Simulation summary

CsDy(SeO4)2 (P-3) by r2SCAN shifted to the HSE06 gap (remark: 4f levels left out) → onset of direct absorption at 1 per μm 6.78 eV, theoretical onset above band gap 0.54 eV, onset of direct absorption at 10 per μm 7.30 eV, direct absorption at 589 nm 0.00 per μm, efficiency of an ideal solar cell 0.5 μm thick by direct absorption 0.0 %